Computed values

| Formula | Space group | System | Theory | Volume per atom [Å^3/atom] |
|---|---|---|---|---|
| Sr2PdCu | R3m | - | HSE06 hybrid DFT | 33 |
| Li2GeMoN4 | No. 82 | biaxial ε∥ = +2%, (001) plane | r2SCAN meta-GGA | 12 |
| Pt2TiZrSi2 | No. 115 | biaxial ε∥ = -4.5%, (001) plane | DFT-LDA | 17 |
| ZnAgPd2 | No. 123 | - | vdW-DF3-opt2 | 15 |